Calculated properties

Within binary-encounter-Bethe (BEB) theory on G0W0 levels//ωB97X-D3(BJ), gaseous W(CO)4(PF3) (name: tetracarbonyl(trifluorophosphine)tungsten) (remark: not checked against measurements) is found to have a total electron-impact ionization cross section at 10 eV of 0.840 Å², a total electron-impact ionization cross section at 12 eV of 1.84 Å², a total electron-impact ionization cross section at 15 eV of 3.24 Å², a total electron-impact ionization cross section at 20 eV of 7.21 Å², a total electron-impact ionization cross section at 30 eV of 14.4 Å² and a total electron-impact ionization cross section at 50 eV of 21.1 Å².
Within r2SCAN meta-GGA, a Zn atom (bonded to 3 O at 1.83 to 1.94 Å) in amorphous Ga-Zn oxide (Ga:Zn = 1:2) (defect-free, quenched sample 4) (remark: such values missed their lab check; a learned potential made the glass) is found to have a quadrupole coupling C_Q of ⁶⁷Zn of 53.3 MHz and a field-gradient asymmetry η of 0.44.
Within BEEF-vdW on rev-vdW-DF2 geometries, an ordered monolayer of the sulfonic acid C6H6O3S (R-SO3H → RSO3* + ½ H2, R = phenyl) on bare Pt(111) (3.75 molecules per nm², 1 per cell) (remark: not checked against measurements) is found to have a work function of the uncoated surface of 5.93 eV.
MgZnO2 (Pmc21) with Ga on 3.12% of the Mg sites (6.6×10²⁰ cm⁻³) (ordered alloy, periodic array of neutral dopants, at the undoped r2SCAN lattice, no spin-orbit coupling) was studied in r2SCAN meta-GGA (remark: not checked against measurements), where its Fermi level above the conduction band edge (undoped host with as many electrons in rigid bands) equals 0.752 eV and its density of states at the Fermi level (undoped host with as many electrons in rigid bands) equals 1.6e+21 per eV per cm³.
Within DD-r²SCAN, carbon at the oxygen position (C_{O}) in alpha-alumina (net spin 0 μB at charge +6 and 1 μB at charge +5, in a metastable form at charge +6) (remark: it has rearranged away from the named sites; one charge is never the lowest (negative U); the same atoms are lower as another defect; an unsure charge correction; such values missed their lab check) is found to have a relaxation energy (charge +6, from the geometry of charge +5) of 2.59 eV, a Huang Rhys factor (charge +6, from the geometry of charge +5) of 35, an effective phonon energy (charge +6, along the +6/+5 configuration coordinate) of 70 meV, a relaxation energy (charge +5, from the geometry of charge +6) of 2.69 eV, a Huang Rhys factor (charge +5, from the geometry of charge +6) of 33 and an effective phonon energy (charge +5, along the +6/+5 configuration coordinate) of 78 meV.
Within optB88-vdW//rev-vdW-DF2, the reaction Ru(Me-amd)2(CO)2* → Ru(Me-amd)(CO)2* + Me-amd* on Ru(0001) precovered with 4.4 C2H5 per nm² (1.59 nm² cell, Me-amd: N,N'-dimethylacetamidinate) (remark: the same calculation in rev-vdW-DF2 missed its lab check on clean surfaces' barriers; the layer rearranges into a higher form than its reference, and a lower one may exist; the search may have missed a lower arrangement of the layer; DFT didn't follow the whole path) is found to have an activation barrier from the adsorbed reactant of 0.34 eV and an energy of the transition state relative to the gas-phase reactant of -1.86 eV.
Within PBEsol ΔSCF on r²SCAN+rVV10 geometries, a surface Si atom (bonded to 3 N, and to C of the adsorbate; 0.2 Å below the adsorbate-free surface's top heavy atom; Si-N 1.71 to 1.88 Å, Si-adsorbate C 1.83 Å) beside reacted hexafluorobutadiene (split into C2F3 (on N and Si), C2F2 (on N and Si) and F (on Si)) on bare β-Si3N4(0001) (coverage 0.67 per nm²) (remark: its lab check passed, but had no case like this; the surface is metastable, as it has a lower form; other products may be lower) is found to have a core-level Si 2p3/2 binding energy (from the vacuum level of the adsorbate-free surface, calibrated to one measured line) of 107.71 eV and a core-level Si 2p3/2 binding-energy shift (relative to the substrate's own line) of 0.99 eV.
Within HSE06 hybrid DFT, Au on Dy's site in Dy2O3 in Ia-3 (on the 24d site with 6 O neighbours at a mean 2.28 Å) (remark: spin-orbit coupling matters here, and is left out; less sure for a partly filled d or f shell; a charge may not be stable; the host's gap may be too narrow) is found to have a transition level above valence band (-2/-4) of 5.23 eV and a transition level below conduction band (-2/-4) of 0.23 eV.
Within r2SCAN meta-GGA, an O atom (of a hydroxyl; neighbours Ga at 1.83 Å (which has 4 O), Zn at 1.95 Å (4 O); H at 0.996 Å; 1.0 Å from the defect) at interstitial H (charge -1; as a hydroxyl; nearest metals Ga at 2.4 Å, Zn at 2.5 Å, Zn at 2.5 Å, Ga at 2.8 Å and Ga at 3.0 Å) in amorphous gallium-zinc oxide (1:1 Ga:Zn) (remark: such values missed their lab check; a learned potential made the glass; metals trap two of the electrons) is found to have a quadrupole coupling C_Q of ¹⁷O of 6.38 MHz and a field-gradient asymmetry η of 0.48.
Within r2SCAN meta-GGA, an O atom (bonded to 1 In and 2 Zn at 1.94 to 2.15 Å) in amorphous indium-zinc oxide (1:5 In:Zn) (defect-free, quenched sample 5) (remark: such values missed their lab check; a learned potential made the glass) is found to have a quadrupole coupling C_Q of ¹⁷O of 2.31 MHz and a field-gradient asymmetry η of 0.82.
the gas-phase ion-pair formation e⁻ + CoCp(CO)(thf) → CoCp(thf)⁻ (as loosely held pieces) + CO⁺ + e⁻ (thf: tetrahydrofuran) was studied in B2GP-PLYP-D3(BJ)//ωB97X-D3(BJ) (remark: not checked against measurements; a ground state's spin is unsure; spin-contaminated), where its thermochemical threshold energy at 0 K equals 15.06 eV.
Within r2SCAN meta-GGA, an O atom (bonded to 3 In and 1 Zn; 3.86 Å from the defect) at an O vacancy (charge +2; the missing O was bonded to 3 In; nearest metals In at 1.9 Å, In at 2.0 Å, In at 2.2 Å, In at 3.7 Å and In at 3.9 Å) in amorphous indium-zinc oxide (5:1 In:Zn) (remark: such values missed their lab check; a learned potential made the glass) is found to have a quadrupole coupling C_Q of ¹⁷O of -3.07 MHz and a field-gradient asymmetry η of 0.53.
Within PBEsol on r²SCAN geometries, a rhenium interstitial (Re_{i}) in titanium silicon carbide in P6_3/mmc (remark: not checked against measurements) is found to have a solution energy (against bulk Re) of 1.93 eV.
diffusion of the interstitial H along the coincidence interface of Si-terminated NiSi2(111) with N-terminated TiN(111) (matched at 7:12 surface cells, rotated by 10.9°, TiN strained by -2.8% and -2.8%) was studied in RPBE (remark: the same calculation in r2SCAN missed its lab check; an idealized interface), where its migration barrier (along [-101]) equals 0.78 eV, its migration barrier (along [1-21]) equals 0.78 eV, its migration barrier in the easiest direction minus the bulk's equals 0.61 eV and its migration barrier in the easiest direction minus the bulk's, plus the segregation energy equals -1.01 eV.
bare Rh(100) following fluorine adsorption, 13.9 × 10¹⁴ cm⁻² F added (1.15 nm² cell) was studied in r²SCAN+rVV10 (remark: its electronic state is in doubt; this method missed its lab check on level shifts), where its work function equals 7.61 eV and its change in work function from the unmodified surface equals 2.41 eV.
Within DFT (PBEsol), the Rh(111)/Si-terminated 3C-SiC(111) coincidence interface containing Ru (one solute atom per 0.75 nm², matched at 4:3 surface cells, rotated by 30°, SiC strained by 0.7% and 0.7%) (remark: the same calculation in r2SCAN missed its lab check; an idealized interface, with no sites tried inside the SiC; the conductor would break within itself first) is found to have a Rice-Wang change in the work of separation per solute atom (negative if embrittling) (solute on the Rh fracture surface) of -0.11 eV.